{"compound": "Ag3BrI2", "space_group": "Imm2", "system": "(010) surface, 6.7 Å film", "method": "DFT-LDA", "ionization potential [eV]": 6.0}
{"compound": "MnFe3N4", "space_group": "I-42m, No. 121", "system": "neutral Mn-on-Fe antisite defect (Mn_{Fe}) (site 2 of 2), 32-atom host supercell", "method": "GGA-PBEsol", "electronic DOS in a window of about ±0.4 eV centered on the Fermi energy [states/eV per atom]": 0.801, "spin polarization ratio near the Fermi energy [%]": -3.16, "total magnetic moment per cell [Bohr magnetons]": 1.753, "maximum local spin moment [Bohr magnetons]": 0.705}
{"compound": "Ba2Sr8Mg", "space_group": "P4/mmm", "system": "neutral Sr vacancy (site 2 of 3), 33-atom cell, from the pure elements", "method": "GGA-PBEsol", "ΔE_f [eV]": 1.0}
{"compound": "Cd4HgS2Se3", "space_group": "P1, No. 1", "method": "r2SCANh", "calculated max. energy gap near E_F [eV]": 1.343, "calculated ε(lowest unoccupied) − ε(highest occupied) [eV]": 1.343}
{"compound": "Nb3PdS6", "space_group": "R-3, No. 148", "method": "r²SCAN", "volume per atom [Å3/atom]": 19}
{"compound": "Mg5MnS6", "space_group": "C2/m, No. 12", "method": "DFT-LDA", "remark": "doubtful: it includes the strain energy of another functional's geometry", "heat of formation [eV/atom]": -1.4}
{"compound": "La4AlGa3O12", "space_group": "P-1, No. 2", "method": "MACE-MPA-0 (machine-learned potential)", "polycrystalline shear modulus in the Voigt-Reuss-Hill approximation [GPa]": 84.16, "Hill-averaged Young's modulus [GPa]": 216.4, "highest zone-center phonon frequency of the computed cell [cm-1]": 662.1, "mixing energy relative to LaGaO3 and LaAlO3 in the Pnma structure [meV atom⁻¹]": 5.328, "VRH Poisson's ratio": 0.286, "longitudinal acoustic velocity (polycrystalline average) [km s⁻¹]": 6.402}
{"compound": "Sr2NbO4", "space_group": "I4/mmm, No. 139", "system": "neutral Nb vacancy (V_{Nb}), vs. pure elements, 35 atoms/cell", "method": "r2SCAN+D3(BJ)", "ΔE_f [eV]": 0.7}